Crystal & System & Theory & Remark & Harmonic wavenumber (intensity-weighted mean) [cm-1] \\
\hline
alpha-cristobalite SiO$_2$ (101) surface carrying 4.9 × 10¹⁴ single silanols/cm² & band of the symmetric C-H stretch of CH3 bonded to O (3 modes per cell) at the reacting site before the step O-Hf(OMe)3* + H2S → O-Hf(OMe)2(SH)* + MeOH (earlier: Hf(OMe)4 monomer binds at O-H and loses OMe as MeOH), 1.6 nm² cell & rev-vdW-DF2 & such values missed their lab check in r2SCAN+rVV10 & 2906 \\